Simulation summary

Within DFT (r2SCAN), Ba3Sr3Ag2In (space group P-62m) is found to have an EFG V_zz (Ba) of 2.11 ×10²¹ V/m², a (V_xx − V_yy)/V_zz at the Ba site of 0.68, an abs(C_Q) for Ba of 12.1 MHz, a highest pure quadrupole resonance frequency of barium of 6.48 MHz, an EFG V_zz (Sr) of 1.79 ×10²¹ V/m² and a (V_xx − V_yy)/V_zz at the Sr site of 0.37.
Within DFT (r2SCAN), Sn₄PtRh₂ (space group C2/m) is found to have an EFG V_zz (Pt) of -18.2 ×10²¹ V/m² and a (V_xx − V_yy)/V_zz at the Pt site of 0.85.